Q: What does r2SCAN meta-GGA give for Eu2H5Ir (No. 107)?
A: The density ρ is 7.91 g/cc, the decomposition energy ΔEd (compound minus competing phases) is -21 meV/atom and the cohesive energy is 3.58 eV per atom.